{"compound": "amorphous HfO2 surface at a coverage of 6.7 OH per nm²", "system": "surface Hf atom (bonded to 6 O, and to N of the adsorbate; 3.2 Å below the adsorbate-free surface's top heavy atom) beside intact adsorbed HNEt2, coverage 0.84 per nm²", "method": "r²SCAN+rVV10", "remark": "one small patch, and a learned potential made the glass", "shortest bond length Hf-O [Å]": 2.03, "longest bond length Hf-O [Å]": 2.27, "bond length Hf-N (to the adsorbate) [Å]": 2.47}